DFT results

## bulk diffusion of Zn in Ir
DFT (r2SCAN) results
remark: this method missed its lab check
vacancy-mediated migration barrier of substitutional Zn on Ir sites, as an Zn–vacancy pair: 2.48 eV